DFT results

Q: What does r2SCAN shifted to the HSE06 gap give for CaLaAgS$_3$ (Pnma)?
A: The refractive index at long wavelengths is 2.50, the electronic permittivity is 6.23, the refractive index at 589 nm is 2.67, the birefringence at long wavelengths is 0.009, the birefringence at 589 nm is 0.028 and the onset of direct absorption at 1 per μm is 2.83 eV.